Computed values

[r2SCAN+rVV10] K2MnGeSe4 [I-42m, #121]: hole mass (in the ab plane) = 5.3 m_e, hole mass (along c) = 2.3 m_e
[r2SCAN shifted to the HSE06 gap] LaAg3S3 [R-3, #148]: calculated onset above band gap = 0.07 eV, onset of direct absorption at 10 per μm = 3.34 eV, direct absorption at 589 nm = 0.00 per μm, efficiency of an ideal solar cell 0.5 μm thick by direct absorption = 15.6 %
[r2SCAN+rVV10] LiScI4 [C2/m, #12]: energy of formation = -1.4 eV per atom
[r2SCAN] BaSr2GaO4F [I4/mcm]: electron density of states mass = 0.41 m_e, effective density of conduction states at 300 K = 6.6e+18 per cm³, distance to the next conduction band = 1.10 eV, hole mass = 3.1 m_e, hole density of states mass = 6.1 m_e, effective density of valence states at 300 K = 3.8e+20 per cm³
[r2SCAN] MgMnZrS4 [Imma, #74]: mean spins with what they induce (Mn) = 5 μB
[r2SCAN+rVV10] RbBr2Cl4 [I-42d, #122]: energy of formation = -0.7 eV per atom
[r2SCAN + spin-orbit coupling] InF [Pbcm, #57]: valence spin splitting = 0.00 meV, valence spin splitting coefficient α = 0.00 eV Å, conduction spin splitting = 0.00 meV, conduction spin splitting coefficient α = 0.00 eV Å
[r2SCAN] Lu5Si3B [P63/mcm, #193]: nearest neighbours (Lu–B) = 2.50 Å, nearest neighbours (Lu–Si) = 2.89 Å
[r2SCAN] Sr2AgZn [Amm2]: elastic constant (C44) = 13.8 GPa, elastic constant (C55) = 15.6 GPa, elastic constant (C66) = 13.4 GPa
[r2SCAN+rVV10] Sr2ZrSe4 [Pbam, #55]: nearest neighbours (Zr–Se) = 2.65 Å, nearest neighbours (Sr–Se) = 3.02 Å
[r2SCAN+rVV10] SnSeS [Pmn21]: electrons per atom (filled shells, Sn 5s) = 1.2, band centre from the valence band top (filled shells, Sn 5s) = -7.62 eV, electrons per atom (filled shells, Sn 5p) = 2.0, electrons per atom (filled shells, Se 4p) = 4.4, band centre from the valence band top (filled shells, Se 4p) = -2.03 eV, electrons per atom (filled shells, S 3p) = 4.6
[r2SCAN+rVV10 shifted to the HSE06 gap] AgAlSnSe4 [I-4, #82]: calculated onset above band gap = 0.03 eV, onset of direct absorption at 10 per μm = 2.71 eV, direct absorption at 589 nm = 0.75 per μm, efficiency of an ideal solar cell 0.5 μm thick by direct absorption = 19.5 %
[r2SCAN + spin-orbit coupling] AgAu2PS4 [I222, #23]: valence spin splitting = 4 meV, valence spin splitting coefficient α = 0.23 eV Å, conduction spin splitting = 100 meV
[r2SCAN] Ti2AlB2 [Cmmm]: nearest neighbours (B–B) = 1.76 Å, nearest neighbours (Ti–B) = 2.33 Å, nearest neighbours (Al–B) = 2.37 Å
[r2SCAN] Y2ScCSb [P4/mmm, #123]: colour CIELAB (L*) = 64, colour CIELAB (a*) = 5, colour CIELAB (b*) = 3, colour CIELAB (C*) = 6
[r2SCAN] HfZn [Pm-3m, #221]: reflectance (450 nm) = 55 %, reflectance (550 nm) = 58 %, reflectance (633 nm) = 56 %, reflectance (650 nm) = 56 %